Simulation summary

Formula & Symmetry & Case & Functional & e²Qq/h (¹⁴N) [MHz] & Voronoi atomic spin population ρ [electrons] \\
\hline
wurtzite AlN & P6$_3$mc & Sc$_{\mathrm{Al}}$–C$_{\mathrm{N}}$ complex, charge 0, spin 1/2, about C3v symmetry, nucleus: N with 4 Al at 1.88 to 1.90 Å, 2.93 Å from the atom with the most spin, mean of 3 alike & r2SCAN on HSE06 geometries & -0.11 & 0.047 \\